First-principles data

Q: What does r2SCAN+rVV10 give for C11H18N2O3S2 (P-1, no. 2)?
A: The C 2p orbital occupancy per atom is 2.6, the VBM-referenced center of mass of the occupied C 2p partial DOS is -5.74 eV, the H 1s orbital occupancy per atom is 0.6, the VBM-referenced center of mass of the occupied H 1s partial DOS is -5.61 eV, the O 2p orbital occupancy per atom is 4.4 and the VBM-referenced center of mass of the occupied O 2p partial DOS is -4.63 eV.

Q: What does r²SCAN give for LaScCu2Sn2 (P-3m1, no. 164)?
A: The La 5d orbital occupancy per atom is 2.2, the centroid of the occupied La 5d PDOS (E_F = 0) is -2.02 eV, the La 4f orbital occupancy per atom is 0.1, the centroid of the occupied La 4f PDOS (E_F = 0) is -1.46 eV, the Sc 3d orbital occupancy per atom is 1.9 and the centroid of the occupied Sc 3d PDOS (E_F = 0) is -2.14 eV.

Task: estimate the r²SCAN result for VMn2Ru (F-43m, no. 216).
Answer: V 3d orbital occupancy per atom 3.9, centroid of the occupied V 3d PDOS (E_F = 0) -2.33 eV, Mn 3d orbital occupancy per atom 5.6, centroid of the occupied Mn 3d PDOS (E_F = 0) -3.27 eV, Ru 4d orbital occupancy per atom 7.5 and centroid of the occupied Ru 4d PDOS (E_F = 0) -3.00 eV

Q: What does r²SCAN give for Ba4LaTa3O12 (Im-3m)?
A: The Ta 5d orbital occupancy per atom is 2.6, the centroid of the occupied Ta 5d PDOS (E_F = 0) is -6.21 eV, the O 2p orbital occupancy per atom is 5.0 and the centroid of the occupied O 2p PDOS (E_F = 0) is -5.92 eV.